Sc₂WO₆ [P4₂/mnm]
functional: r²SCAN
electrons per atom (filled shells, Sc 3d): 1.1
band centre from the valence band top (filled shells, Sc 3d): -3.11 eV
electrons per atom (filled shells, W 5d): 3.0
band centre from the valence band top (filled shells, W 5d): -4.65 eV
electrons per atom (filled shells, O 2p): 4.9
band centre from the valence band top (filled shells, O 2p): -2.61 eV

Ti₂MoGe [P4/mmm]
functional: r²SCAN
absorption of a small sphere in water (400 to 700 nm): 9.9 μm²/μm³
absorption of a small sphere in water (700 to 1350 nm): 3.3 μm²/μm³

TlPbSbCl₆ [P3̄1c]
functional: r²SCAN+rVV10
energy of formation: -1.2 eV/atom

Li₂CaGeBr₆ [C2/c]
functional: r²SCAN+rVV10
energy of formation: -1.5 eV/atom

SrIr₄Ga₆ [P6̄m2]
functional: r²SCAN
colour CIELAB (L*): 81
colour CIELAB (a*): 1
colour CIELAB (b*): 2
colour CIELAB (C*): 2

Co3RuS8 [R-3]
functional: r²SCAN
elastic constant (C11): 233 GPa
elastic constant (C12): 74.7 GPa
elastic constant (C13): 77.3 GPa
elastic constant (C33): 223 GPa
elastic constant (C44): 88.6 GPa
elastic constant (C14): 4.1 GPa

TaFe5 [Cmmm]
functional: r²SCAN
reflectance (450 nm): 54 %
reflectance (550 nm): 56 %
reflectance (633 nm): 59 %
reflectance (650 nm): 59 %

Ni2Pd8Cu [C2/m]
functional: r²SCAN
field gradient Vzz (Ni): 2.90 ×10²¹ V/m²
field gradient's asymmetry (Ni): 0.75
quadrupole coupling size (Ni): 11.4 MHz
highest NQR line (Ni): 6.19 MHz
field gradient Vzz (Cu): -0.13 ×10²¹ V/m²
field gradient's asymmetry (Cu): 0.67

Ti₆GaSn [Amm2]
functional: r²SCAN
states at Fermi level with spin-orbit coupling: 0.88 per eV per atom

Mg₁₅In₄Ga [P4/mmm]
functional: r²SCAN
electrons per atom (filled shells, In 5s): 1.7
band centre from the Fermi level (filled shells, In 5s): -5.60 eV
electrons per atom (filled shells, In 5p): 3.5
band centre from the Fermi level (filled shells, In 5p): -2.49 eV
electrons per atom (filled shells, Ga 4s): 1.7
band centre from the Fermi level (filled shells, Ga 4s): -6.08 eV

TlCdFeCl₅ [C2/c]
functional: HSE06
theoretical band gap: 3.6 eV

CaIn₂F₈ [C2/m]
functional: r²SCAN
remark: elastically unstable
density: 5.49 g/cm³

Mo₃Rh₅ [Amm2]
functional: r²SCAN
reflectance (450 nm): 67 %
reflectance (550 nm): 66 %
reflectance (633 nm): 66 %
reflectance (650 nm): 66 %

Cd2SiO4 [Fddd]
functional: r²SCAN + SOC
valence spin splitting: 0.00 meV
valence spin splitting coefficient α: 0.00 eV Å
conduction spin splitting: 0.00 meV
conduction spin splitting coefficient α: 0.00 eV Å

La₂Ag₃Ga [Imm2]
functional: r²SCAN
states at the Fermi level: 0.66 per eV per atom

skutterudite EuFe₄P₁₂
functional: r²SCAN
unscreened plasma energy of free electrons: 1.37 eV
lowest plasmon: 20.28 eV
sunlight absorbed by an opaque piece: 58 %
daylight through a 10 nm film: 30 %
mean interband ε2 from 800 to 2500 nm: 8.9